Computed values

Compound, Space group, System, Theory, Remark, Result
orthorhombic VSnS₄, Imma, -, DFT-HSE06, -, calculated Eg 0.00 eV
monoclinic NbRh, P2/m, "(001) surface plane, 11.3 Å film", DFT-r2SCAN, -, density of states within about 0.2 eV of the Fermi energy 0.716 states/eV per atom
rhombohedral Ca₃LaAl₈, R3m, "neutral calcium vacancy (next to 12 Al, 1 Ca and 3 La), 48-atom cell", DFT-r2SCAN, -, mean outward displacement of first-shell atoms from the defect site -0.024 angstrom; maximum atomic displacement in the host lattice 0.190 angstrom
Ti2Sn, Cmcm, "(001) surface, 11.1 Å film", r2SCAN+D3(BJ), -, density of states within about 0.2 eV of the Fermi energy 1.343 states/eV per atom
IrNi6Cu, P4/mmm, "Mn substituting for Ir, 1 in 4", DFT-PBEsol, -, density of states within about 0.4 eV of the Fermi energy 1.447 states/eV per atom; spin polarization near the Fermi level -20.29 %; total spin magnetic moment of the cell 14.22 μB; largest atomic spin magnetic moment 3.183 μB
orthorhombic Sr₄CuNi₃Ge₂Si₂, Fmm2, -, DFT-r2SCAN, -, V/N 24.2 Å³/atom
tetragonal La₄Pt, I4/m, "neutral carbon interstitial defect, 25-atom cell, from the pure elements", DFT-HSE06, doubtful: it includes the strain energy of another functional's geometry, defect formation enthalpy ΔHf -0.02 eV
cubic BaPt₄In, F4̄3m, "neutral platinum vacancy, 24-atom cell", rMS-RPBEl, -, density of states within about 0.4 eV of the Fermi energy 0.436 states/eV per atom
tetragonal Rh₄Pt₅, I4/mmm, -, DFT-PBEsol, -, elastic constant C33 415.3 GPa; elastic constant C44 143.8 GPa; VRH Poisson's ratio 0.319; aggregate compressional wave velocity VP 5.039 km s⁻¹; isotropic aggregate VS 2.601 km s⁻¹; ΘD (elastic) 356.8 K
monoclinic CdZn₂Se₃, Cc, "(010) surface plane, 12.3 Å film", r2SCAN+D4, -, calculated lowest direct band-gap energy E_dir 1.978 eV
monoclinic Hg₂GeTe₄, C2, -, DFT-PBEsol, -, a 8.608 angstrom; unit-cell parameter b 11.98 angstrom; lattice constant c 6.083 angstrom; theoretical density 7.358 g/cm3; ⟨dNN⟩ 2.678 angstrom; mean interatomic distance between mercury and its 4 nearest neighbouring atoms 2.835 angstrom
monoclinic Sc₃InAl₂N₆, P2/m, "neutral aluminum-on-scandium antisite defect (site 1 of 2), 24-atom cell, from the pure elements", DFT-PBEsol, -, defect formation enthalpy ΔHf 1.51 eV
D022 TaAl₃, -, "substitutional lead impurity at the tantalum site, 1 in 9", DFT-HSE06, -, density of states within about 0.4 eV of the Fermi energy 0.214 states/eV per atom
W5Mo3, P4/mmm, "(110) surface, 11.1 Å film", DFT-HSE06, -, work function 4.78 eV
ZrPtSe4, C2/m, "sheet, 1 layer", HSE06+D3, -, calculated lowest direct band-gap energy E_dir 1.304 eV
orthorhombic HfTi₂N, Cmmm, "(100) surface plane, 9.1 Å film", r2SCAN+SOC, -, density of states within about 0.2 eV of the Fermi energy 0.745 states/eV per atom